Computed values

cubic Ca2PCl (Fd-3m, #227) / HSE06 with spin-orbit coupling / excess of the least direct gap over the band gap with spin-orbit coupling in HSE06 0.00 eV